First-principles data

With PBEsol+DMFT, we obtain for RuMn4Ta (F-43m) a largest persistent d-electron local moment in the paramagnet of 0.457 μ_B, a largest instantaneous d-shell magnetic moment of 2.065 μ_B and a quasiparticle mass renormalisation of 1.443.
Calculations on RhRuMnGe (F-43m) with WC (remark: doubtful: it includes the strain energy of another functional's geometry) yield a formation energy per atom of -0.34 eV atom⁻¹.
Calculations on Hg4Br5ClI2 (Fmm2) with r²SCAN+D3(BJ) yield a maximum phonon frequency at Γ (simulation cell) of 228.2 cm-1.
With PBEsol, we obtain for WTi3CN3 (P4/mmm) a N(E) within ~0.2 eV of EF of 0.428 states/eV per atom, an isotropic shear modulus μ (Hill approximation) of 198.4 GPa, a Young's modulus E in the Hill approximation of 494.1 GPa, an elastic stiffness constant C11 of 664.6 GPa, an elastic stiffness constant C12 of 176.0 GPa and an elastic stiffness constant C13 of 127.0 GPa.
Calculations on ZnHgCdS3 (Cm) with r2SCAN yield a me* of 0.12 m_0.
Calculations on CaLi2Na2P2 (R-3m) with SG4 yield a frequency of the lowest Γ-point optical mode (negative values denote imaginary frequencies) of 137.0 cm-1.
With PBEsol, we obtain for KCaI2Br (Cmcm) a calculated bandgap of 3.54 eV.
With r²SCAN+SOC, we obtain for VK3Se4 (I-43m) a V/N of 31.3 Å3/atom.